Calculated properties

formula  symmetry  case  theory  remark  specific surface energy [J/m^2]
(110)-oriented orthorhombic YTaN<sub>2</sub>O surface  No. 26  film 12.5 angstroms in thickness  hybrid DFT (HSE06)  -  1.4
Y4Ir2Pd  R-3m  (10-11) surface, 12.3 Å film  optB88-vdW  doubtful: it includes the strain energy of another functional's geometry  1.5
(0001)-oriented hexagonal MgNi<sub>3</sub> surface  No. 194  film 8.2 angstroms in thickness  SOGGA  doubtful: it includes the strain energy of another functional's geometry  1.9
(101)-oriented tetragonal NbSiSb surface  No. 129  film 6.6 angstroms in thickness  r2SCAN+SOC  doubtful: it includes the strain energy of another functional's geometry  1.7